Simulation summary

We ran r2SCAN+rVV10 shifted to the HSE06 gap on caesium hexachloroantimonate in C2/c and found that its refractive index at 589 nm for light polarized along b is 1.86, its refractive index at 589 nm at 9° to the c axis is 1.86 and its RI at 589 nm (almost normal to the bc plane) is 1.87.
We ran r²SCAN on ZnPdRh₂Sc₄ in R-3m and found that its mean atoms-in-molecules (AIM) charge on Sc is 1.56 e, its mean atoms-in-molecules (AIM) charge on Rh is -1.90 e, its mean atoms-in-molecules (AIM) charge on Pd is -1.52 e and its mean atoms-in-molecules (AIM) charge on Zn is -0.90 e.
When ScCa₄Te₅ in I4/mmm is calculated with r2SCAN+rVV10, the ε′(633 nm) is 6.4 and the ε″(633 nm) is 0.54.
When Al₄CuPtCa₂ in Amm2 is calculated with r²SCAN (remark: metallic, and in good metals electrons carry most of the heat), the bulk/shear modulus ratio is 1.38, the longitudinal elastic wave velocity (v_l) is 5.13 km/s, the transverse sound velocity is 3.12 km/s, the average sound velocity is 3.44 km/s, the Debye temperature is 381 K and the κ_L,min is 0.87 W m⁻¹ K⁻¹.
We ran r²SCAN on Sn₅Rh₃Y₂ in Cmc2₁ and found that its lightness (L*) is 76, its a* is -1, its b* is 1 and its CIELAB chroma is 2.
When TiAg₂RbF₈ in P-1 is calculated with r²SCAN, the atomic volume is 16.4 Å^3/atom.
When MnTeCl6 in C2/m is calculated with HSE, the computed min. direct gap is 3.44 eV and the computed band gap with SOC is 3.15 eV.
We ran r²SCAN on YPaN2Se in I4mm and found that its mean atoms-in-molecules (AIM) basin volume for Y is 14.3 Å^3, its mean atoms-in-molecules (AIM) basin volume for Pa is 18.5 Å^3, its mean atoms-in-molecules (AIM) basin volume for N is 12.9 Å^3 and its mean atoms-in-molecules (AIM) basin volume for Se is 33.3 Å^3.
When PuBiO₄ in I4₁/amd is calculated with r²SCAN, the DOS at the Fermi level (SOC included) is 0.29 per eV per atom.
We ran r²SCAN on AlCuZr in Imma and found that its formation energy is -0.46 eV atom⁻¹.
We ran r²SCAN on BeSiO3 in Ibam and found that its minimum silicon–oxygen bond distance d_min is 1.62 angstrom and its minimum beryllium–oxygen bond distance d_min is 1.64 angstrom.
We ran r2SCAN+rVV10 on tantalum triselenide in Pmmn (remark: elastically unstable) and found that its calculated density is 7.63 g/cm³.